We ran r²SCAN on MnFe3 (space group Pm-3n) and found that its DOS within ~0.4 eV of EF is 0.844 states/eV per atom, its spin polarization P close to the Fermi level is -44.98 %, its Γ-point frequency of the computational cell's topmost phonon branch is 362.0 cm⁻¹ and its maximum spin magnetic moment on a single atom is 3.322 Bohr magnetons.
We ran LDA on W3Ta (space group #123) and found that its V/N is 15.8 Å³ per atom.